First-principles data

We ran ωB97M-V/SMD//B3LYP-D4 on HF-induced cleavage of the Si-C bond of SiF3-C6H5 in water (cluster model of an as-deposited or plasma-treated low-k film) (3 additional explicit water molecules, 1 M etchant, associative mechanism) (remark: this method missed its lab check) and found that its E_elec(RC) rel. to isolated reactants is -28.5 kJ/mol, its electronic energy of TS1 (Si–F bond formation and H transfer) relative to the separated reactants is -17.3 kJ/mol, its E_elec rel. to isolated reactants (INT, adduct) is -53.1 kJ/mol, its electronic energy at the second saddle point (breaking Si···C bond, 2 transfers of H) with the separated reactants taken as zero is 59.7 kJ/mol and its electronic energy of the post-reaction complex with respect to the separated reactants is -147.8 kJ/mol. We ran ωB97M-V/SMD//B3LYP-D4 on the aqueous oxidation of the Ge-Ge bond of Ge(GeH3)(OH)F-GeH3 (a cluster model of germanium) by peracetic acid (3 further explicit waters, etchant at 1 mol/L, multistep oxidation) (remark: this method missed its lab check) and found that its E_elec(RC) rel. to isolated reactants is -44.5 kJ/mol, its ΔE_elec of TS1 (Ge–O formation, 3 H transfers) vs. separated reactants is -3.4 kJ/mol, its E_elec rel. to isolated reactants (INT, adduct) is -19.9 kJ/mol and its electronic energy of the post-reaction complex with respect to the separated reactants is -427.4 kJ/mol. When the aqueous cleavage of the Ge-Ge bond of Ge(OH)-Ge at a corner of a ten-atom cage cut from germanium and capped with H, as on a (111) face (a cluster model of germanium) by HF2⁻ (3 further explicit waters, etchant at 1 mol/L, associative path) is calculated with ωB97M-V/SMD//B3LYP-D4 (remark: this method missed its lab check), the E_elec(RC) rel. to isolated reactants is -37.9 kJ/mol, the electronic energy of TS1 (Ge–F bond formation and H transfer) relative to the separated reactants is 30.5 kJ/mol, the electronic energy ΔE of the first intermediate (an adduct) with the separated reactants as zero is 29.7 kJ/mol, the electronic energy of the second intermediate (bond cleaved, new group on the central atom) relative to the separated reactants is 46.4 kJ/mol, the ΔE‡ of TS3 for 2 H transfers, measured from the separated reactants is 68.5 kJ/mol and the third-intermediate electronic energy relative to separated reactants, after bond scission with a new group on the centre is 66.3 kJ/mol. We ran ωB97M-V/SMD//B3LYP-D4 on the aqueous cleavage of the Si-Ge bond of SiH2(OH)-GeH3 (a cluster model of SiGe) by water (helped by H3PO4) (3 further explicit waters, etchant at 1 mol/L, direct path with no adduct) (remark: this method missed its lab check) and found that its E_elec(RC) rel. to isolated reactants is -38.2 kJ/mol, its electronic energy of the first transition state relative to the separated reactants (Si-O forms, Si-Ge breaks and 2 H transfers) is 43.7 kJ/mol, its E_el(INT, bond broken, new group on the center) − E_el(separated reactants) is 12.0 kJ/mol, its electronic energy of the second transition state (hydrogen transfer) with respect to the isolated reactants is 18.5 kJ/mol and its electronic energy of the post-reaction complex with respect to the separated reactants is -116.4 kJ/mol. We ran ωB97M-V/SMD//B3LYP-D4 on Si-H bond oxidation of Si(OH)3-H by H2O2/HCl in water (microsolvated by 3 additional waters, 1 M etchant with its components preassociated, oxidation via a stepwise route) (remark: this method missed its lab check) and found that its E_elec(RC) rel. to isolated reactants is -51.1 kJ/mol, its ΔE_elec of TS1 (Si–O formation, 2 H transfers) vs. separated reactants is 14.8 kJ/mol, its E_elec rel. to isolated reactants (INT, adduct) is -9.8 kJ/mol, its electronic energy of the second transition state relative to the separated reactants (H-O forms, Si-H breaks, O-O breaks and 2 H transfers) is 59.4 kJ/mol and its electronic energy of the post-reaction complex with respect to the separated reactants is -509.2 kJ/mol. We ran ωB97M-V/SMD//B3LYP-D4 on the aqueous cleavage of the Si-P bond of Si(OH)3-PH2 (a cluster model of phosphorus-doped silicon) by F⁻ (3 additional explicit water molecules, 1 M etchant, associative mechanism) (remark: this method missed its lab check) and found that its E_elec(RC) rel. to isolated reactants is -61.4 kJ/mol, its relative electronic energy of TS1 (Si–F bond forming, separated reactants = 0) is -40.1 kJ/mol, its electronic energy ΔE of the first intermediate (an adduct) with the separated reactants as zero is -57.0 kJ/mol, its electronic energy of the second transition state (Si–P bond breaking) with respect to the isolated reactants is -36.7 kJ/mol, its electronic energy of the second intermediate (bond cleaved, new group on the central atom) relative to the separated reactants is -59.7 kJ/mol and its E_elec(TS3, H transfer) − ΣE_elec(isolated reactants) is -41.1 kJ/mol. We ran ωB97M-V/SMD//B3LYP-D4 on HBr-induced splitting of MoO2(OH)-OMoO2OH (MoO3 model cluster) at its Mo–O bond under aqueous conditions (1 M pre-complexed etchant, +3 explicit H2O, new metal-ligand bond forms first) (remark: this method missed its lab check; includes the metal's uptake of water; the metal may hold too few waters; forms with a further bridge, which can be much lower, were left out) and found that its E_elec(RC) rel. to isolated reactants is -77.4 kJ/mol, its ΔE_el of the intermediate vs. separated reactants (scissile bond intact, new non-aqua ligand on the metal) is -75.2 kJ/mol and its electronic energy of the post-reaction complex with respect to the separated reactants is -60.7 kJ/mol.